First-principles data

formula  space group  method  electronic mean free path ℓ at room temperature calculated with r²SCAN [nm]
PdTmZn  P6̄2m, hexagonal  phonons alone in r²SCAN, at 300 K  3.4